{"formula": "Co", "case": "(111) film, about 8 Å thick, with Ag for the outermost Co", "xc": "revPBE", "magnetization M [Bohr magnetons per atom]": 0.81}
{"formula": "B₂Mn", "sg": "P6/mmm, hexagonal", "xc": "r2SCAN+rVV10", "remark": "not the ground state", "magnetization M [Bohr magnetons per atom]": 0.93, "experiment": "saturation moment per atom = 0.0633 μB (AlB2 type)"}
{"formula": "rutile O₂V", "xc": "GGA-PBEsol", "magnetization M [Bohr magnetons per atom]": 0.33}
{"formula": "FeNi(110) surface", "sg": "P4mm, tetragonal", "case": "7.1 Å film", "xc": "RPBE", "magnetization M [Bohr magnetons per atom]": 1.73}
{"formula": "Pt", "case": "(111) film, about 12 Å thick, with Ni for the outermost Pt", "xc": "GGA-PBE", "magnetization M [Bohr magnetons per atom]": 0.52}
{"formula": "Co₂FeP₂W(100) surface", "sg": "Pmn2₁, orthorhombic", "case": "5.4 Å film", "xc": "GGA-PBE", "magnetization M [Bohr magnetons per atom]": 0.16}
{"formula": "FFeO₄Te", "sg": "C2/c, monoclinic", "xc": "GGA-PBEsol", "remark": "not the ground state", "magnetization M [Bohr magnetons per atom]": 0.71}
{"formula": "CoMnSb₄", "sg": "P2/m, monoclinic", "xc": "GGA-PBE", "magnetization M [Bohr magnetons per atom]": 0.35}
{"formula": "MgO", "case": "(001) film, about 10 Å thick, with Ni for the outermost Mg", "xc": "optB86b-vdW", "magnetization M [Bohr magnetons per atom]": 0.33}
{"formula": "NiO", "case": "(001) film, about 8 Å thick, with Zn for the outermost Ni", "xc": "GGA-PBEsol", "magnetization M [Bohr magnetons per atom]": 0.46}
{"formula": "CoFe", "sg": "Cmmm", "case": "(010) surface, 12.0 Å film", "xc": "GGA-PBEsol", "magnetization M [Bohr magnetons per atom]": 2.20}
{"formula": "Co₂IrRh", "sg": "Pmm2, orthorhombic", "xc": "RPBE", "magnetization M [Bohr magnetons per atom]": 0.97}